At the rev-vdW-DF2 level, SnVSe₄ in P2/m, monoclinic (remark: doubtful: the cell and its end members may not have kept one structure) shows a formation energy referenced to the P3̄m1 phases of SnSe₂ and VSe₂ of 70.43 meV per atom.
At the LDA level, a neutral Li interstitial in SnLiS₂ in R3̄m, rhombohedral (28-atom host supercell, chemical potentials taken from the elemental phases) (remark: doubtful: it includes the strain energy of another functional's geometry) shows an energy of formation of -1.34 eV.
When In2Zn2S5 (R3m) is measured, the band gap is 2.62 eV (IIIa, 300 K, direct, E perpendicular to c, reflection). At the HSE06+D3(BJ) level, In₂Zn₂S₅ in R3m, rhombohedral shows a theoretical largest spacing between adjacent energy levels near the Fermi level of 0.923 eV and a theoretical energy separation between the highest filled and lowest empty states of 0.923 eV.
At the SevenNet-0 (machine-learned potential) level, the Pt₂TiScCa (100) surface in I4̄m2, tetragonal (10.9-Å-thick slab) shows a surface energy γ of 0.87 J m⁻².
At the PBEsol level, the RaPo₃ (100) surface in P4/mbm, tetragonal (16.5-Å-thick slab) shows a VBM depth below vacuum of 4.67 eV.
According to r²SCAN+SOC, the AlPd₅Mg₂ (100) surface in Pbam, orthorhombic (10.8-Å-thick slab) has a work function of 4.07 eV.
Experiment gives bulk RbSb (P212121) a band gap of 0.88 eV. At the sX-LDA level, the RbSb (001) surface in P2₁2₁2₁, orthorhombic (19.1-Å-thick slab) shows a theoretical band gap of 0.86 eV.
According to r²SCAN, a neutral Pd-on-Bi antisite defect in BiPdMg₂ in P4/mmm, tetragonal (32-atom supercell) has an avg. 1NN radial relaxation around the defect (+ outward, − inward) of -0.172 Å and a maximum change in position of a host atom of 0.518 Å.
According to HSE06, Cu₄ZrLi in F4̄3m, cubic (remark: doubtful: it includes the strain energy of another functional's geometry) has a formation energy from the elements of -0.05 eV per atom.
At the r²SCAN-L level, Ru₂MnTa₃ in P4/mmm, tetragonal (remark: doubtful: it includes the strain energy of another functional's geometry) shows a formation energy from the elements of -0.30 eV per atom.
According to r²SCAN, the SnFeMnTa (110) surface in F4̄3m, cubic (6.4-Å-thick slab) has a largest local magnetic moment (spin contribution) of 3.843 μ_B.
At the r²SCAN+rVV10 level, the (110) surface of zinc-blende CdSe in F-43m (10.8 Å film) (remark: doubtful: it includes the strain energy of another functional's geometry) shows a surface energy γ of 0.47 J m⁻².
According to r²SCAN+SOC, a neutral F vacancy (5-fold site) in Cs2HgF5 in P4/mmm (32-atom cell, from the pure elements) has an energy of formation of 1.22 eV.
At the PBEsol level, the (101) surface of Hf4CuP in P4/mcc (6.0 Å film) shows a theoretical band gap of 0.00 eV.
Experiment gives In2O3 (Ia-3) an ionisation energy of 8.15 eV. At the HSE06@PBE level, the In₂O₃ (010) surface in Pbcn, orthorhombic (5.5-Å-thick slab) shows a VBM depth below vacuum of 7.56 eV.
At the r²SCAN level, the Ag₈LaTe₆ (101̄1) surface in R3̄, rhombohedral (12.6-Å-thick slab) shows a work function of 5.41 eV.
At the HSE06 level, Cs2GeF2Cl4 in I4/mmm shows a formation energy from the elements of -1.96 eV per atom.
According to EAM (force field), AlPtPd₂ in P4/mmm, tetragonal has a mean atomic volume of 14.9 Å³/atom.
According to r²SCAN, Pb replacing Tl in CdTlRbSe₂ in C2/m, monoclinic (doped with 25% lead) has a unit-cell edge length a of 17.61 Å, a unit-cell parameter b of 4.408 Å, a unit-cell edge length c of 9.868 Å, a mean dopant–neighbour distance over the 3 closest atoms of 2.910 Å and a lattice volume change on a per-atom basis of -2.806 %.
At the r²SCAN level, the AuLa₂P₂O (110) surface in C2/m, monoclinic (8.0-Å-thick slab) shows a mean nearest-neighbour (NN) spacing of 2.328 Å, a film thickness t from the outermost nuclear positions of 6.622 Å and a minimum distance between any two atoms of 2.176 Å.
As measured, TeO2 (α, P41212) has an optical gap of 3.75 eV. At the HSE06 level, gamma-TeO₂ shows a theoretical largest spacing between adjacent energy levels near the Fermi level of 4.248 eV and a theoretical energy separation between the highest filled and lowest empty states of 4.248 eV.
According to r²SCAN, Co replacing Ga (site 2 of 3) in Ga₃In₃N₄As₂ in P3m1, trigonal (1 out of 9) has a mean density of states in a window of roughly ±0.4 eV centred on EF of 0.112 states/eV per atom, a spin polarisation in the vicinity of the Fermi level of -2.58 %, a cell spin magnetic moment of 2.929 μ_B and a largest local magnetic moment (spin contribution) of 2.505 μ_B.
At the HSE06 level, the (100) surface of KAlTi2O6 in C2/c (8.4 Å film) shows a surface energy γ of 1.27 J m⁻².
According to HSE12s, the GaMnGe (001) surface in I4/mmm, tetragonal (11.5-Å-thick slab) (remark: doubtful) has a spin polarisation in the vicinity of the Fermi level of -29.90 %.